Calculated properties

Crystal  Symmetry  Case  Functional  Remark  Result  measured
monoclinic CdSiGeO5  C2/c  -  AK13  -  average electronic part of the relative permittivity 3.405; n_avg (long-wavelength limit, mean over directions) 1.845  -
monoclinic GaBP2  Cm  -  r2SCAN+D3(BJ)  -  average electronic part of the relative permittivity 9.717; n_avg (long-wavelength limit, mean over directions) 3.117  -
tetragonal BeCdSe2  I-42d  -  r2SCAN+D4  -  average electronic part of the relative permittivity 6.155; n_avg (long-wavelength limit, mean over directions) 2.481; double refraction (ne − no) -0.092  -
orthorhombic Rb2K2SrCa3Sb4  Fmm2  -  r2SCAN  -  average electronic part of the relative permittivity 5.438; n_avg (long-wavelength limit, mean over directions) 2.332  -
cubic gallium vanadate  Fd-3m  -  AK13  -  average electronic part of the relative permittivity 4.204; n_avg (long-wavelength limit, mean over directions) 2.050; double refraction (ne − no) 0.000  -
rhombohedral NaLi2WO3F3  R3  -  PBEsol  -  average electronic part of the relative permittivity 2.739; n_avg (long-wavelength limit, mean over directions) 1.655; double refraction (ne − no) -0.116  -
tetragonal K2NaAgO2  P-4m2  -  PBEsol  doubtful  average electronic part of the relative permittivity 4.710; n_avg (long-wavelength limit, mean over directions) 2.170  -
cubic PbTiF6  Fm-3m  -  PBEsol  -  average electronic part of the relative permittivity 2.522; n_avg (long-wavelength limit, mean over directions) 1.588; double refraction (ne − no) 0.000; lowest zone-centre optic mode frequency (negative when imaginary) -31.89 1/cm  -
orthorhombic Pb2CdS3  Immm  ε_biax = +4.5% in the (001) plane  SG4  doubtful  average electronic part of the relative permittivity 14.08; n_avg (long-wavelength limit, mean over directions) 3.752  -
MgCdZnTeSe2  C2  -  r2SCAN  -  average electronic part of the relative permittivity 6.017; n_avg (long-wavelength limit, mean over directions) 2.453  -
orthorhombic ordered Ga0.25Al0.75As  Pmm2  -  PBEsol  -  average electronic part of the relative permittivity 10.39; n_avg (long-wavelength limit, mean over directions) 3.224  Ga0.25Al0.75As (alloy, F-43m): refractive index 3.08 (film, at 1310 nm, m-line grating coupling)
monoclinic Sc2HfO5  C2/c  -  AM05  -  average electronic part of the relative permittivity 4.615; n_avg (long-wavelength limit, mean over directions) 2.148  -